Computed values

PtXeF8 in P-1 by r²SCAN -> ΔEf -1.05 eV per atom
TlFeS2 in C2/m by r²SCAN -> ΔEf -0.58 eV per atom
YScSe3 in Fddd by r2SCAN+rVV10 -> ΔEf -2.06 eV per atom
monoclinic Lu2O5RbSc in #12 by r2SCAN+rVV10 -> ΔEf -3.46 eV per atom
Tm3AuN in Pm-3m by r²SCAN -> ΔEf -1.19 eV per atom
trigonal As2GdPt2Sr in #164 by r²SCAN -> ΔEf -1.27 eV per atom
triclinic ordered BaAs0.5P2.5 in #1 by r2SCAN+rVV10 -> ΔEf -0.80 eV per atom
rhombohedral Li2MgMn3O8 in #166 by r²SCAN -> ΔEf -2.29 eV per atom